First-principles data

Within HSE06 hybrid DFT, Ni$_{\mathrm{Pt}}$[0] in W$_{6}$PtNi in #123 (32-atom supercell, referenced to the pure elements) (remark: doubtful: it includes the strain energy of another functional's geometry) is found to have an energy of formation of 1.25 eV.
Within HSE06 hybrid DFT, MgCdZn$_{2}$O$_{4}$ in #119 is found to have a cell volume per atom of 10.6 Å^3/atom.
Within r²SCAN+D3(BJ)-ATM, Re substituting for Cu in Ba2CuO3 in Immm (1 in 5) is found to have an electronic density of states near the Fermi level (within about 0.4 eV) of 0.168 states/eV per atom, a spin polarisation near the Fermi level of 16.80 %, a net magnetic moment of the simulation cell (spin only) of 1.005 μ_B and a maximum atom-resolved spin moment of 0.438 μ_B.
The (11-20) face of Ba$_{4}$IrCuZn$_{2}$ in #187 (film 11.1 angstroms in thickness) was studied in HSE06 hybrid DFT, where its electron work function equals 2.48 eV.